DFT results

r2SCAN+rVV10 run on rearranged m-ZrO2(001) slab with HCl adsorbed on the bare surface at an areal density of 11.2 nm⁻², surface unit cell of 1.07 nm² (remark: a rebuilt layer, which a real surface needn't reach) finished: mean net atomic charge (Bader) before modification, surface Zr that gains 1 added Cl neighbors = 2.62 e, mean Bader charge of surface Zr bonded to 1 added Cl, after modification = 2.68 e, starting mean length of the surviving Zr–O back bonds at surface Zr to which 1 added Cl will be bonded = 2.114 angstrom, post-modification average Zr–O back-bond distance (unbroken bonds) at surface Zr sites with 1 added Cl = 2.143 angstrom
r2SCAN+rVV10 run on 4H-SiC(11-20) dosed from the pristine state to 7.5 adsorbed HF per nm², surface unit cell of 1.07 nm² finished: mean net atomic charge (Bader) before modification, surface C that gains 1 added H neighbors = -2.76 e, mean Bader charge of surface C bonded to 1 added H, after modification = -2.26 e, starting mean length of the surviving C–Si back bonds at surface C to which 1 added H will be bonded = 1.793 angstrom, post-modification average C–Si back-bond distance (unbroken bonds) at surface C sites with 1 added H = 1.858 angstrom
r2SCAN+rVV10 run on diamond(100)-(2×1), with one H on each dimer atom, after replacing 7.9 H per nm² by Br, surface unit cell of 1.01 nm² finished: mean net atomic charge (Bader) before modification, surface C that gains 1 added Br neighbors = 0.01 e, mean Bader charge of surface C bonded to 1 added Br, after modification = -0.02 e, mean d(C–C) of intact back bonds, pre-modification, surface C receiving 1 added Br = 1.566 angstrom, mean bond distance from surface C carrying 1 added Br to its back-bonded C neighbors, intact bonds, after modification = 1.565 angstrom